Calculated properties

At the HSE06 level, a pair made of a substitutional magnesium impurity at the silicon site and a substitutional nitrogen impurity at the carbon site in 4H-SiC (P63mc, #186) (4H polytype, charge +1, spin 1, on the hexagonal site of C and the quasi-cubic site of Si, about Cs symmetry, nucleus: Si with 4 C at 1.87 to 1.90 Å, 1.87 Å from the atom with the most spin, mean of 2 alike) (remark: the isotropic part lacks core polarization) shows a ²⁹Si A-tensor principal component of least magnitude of 10.2 MHz, a ²⁹Si principal hyperfine coupling constant (intermediate in magnitude) of 12.3 MHz and a largest-magnitude principal value of the ²⁹Si hyperfine tensor of 12.5 MHz.

According to HSE06, a pair made of substitutional platinum and a lithium interstitial defect in Si (charge 0, spin 1/2, about C1 symmetry, nucleus: Si with 4 Si at 2.34 to 2.36 Å, 3.81 Å from the atom with the most spin) (remark: the ground state is unsure; the isotropic part lacks core polarization) has a ²⁹Si A-tensor principal component of least magnitude of -23.0 MHz, a ²⁹Si principal hyperfine coupling constant (intermediate in magnitude) of -23.7 MHz and a largest-magnitude principal value of the ²⁹Si hyperfine tensor of -35.6 MHz.